- Rb2TcBr2Cl4 [I4/mmm]: r2SCAN+rVV10 absolute value of the nuclear quadrupole coupling constant of technetium 7.77 MHz, highest zero-field quadrupole resonance frequency of the Tc nuclei 1.29 MHz, electric field gradient (EFG) V_zz at bromine nuclei 31.4 ×10²¹ V/m², EFG asymmetry parameter η at the Br site 0.00, absolute value of the nuclear quadrupole coupling constant of bromine 234 MHz, highest zero-field quadrupole resonance frequency of the Br nuclei 117 MHz